Computed values

* monoclinic zirconium(IV) oxide(11-1) surface in P2$_{1}$/c, O termination above O and O, from the bulk band edges: r2SCAN meta-GGA ionization potential (IP) 7.12 eV
* tetradymite-type Bi$_{2}$TeSe$_{2}$, Bi-site Pb, at the defect's most favorable μ limit: r²SCAN+rVV10 with HSE06 band edges formation energy ΔE$_{f}$ with the Fermi level at the center of the bandgap 0.13 eV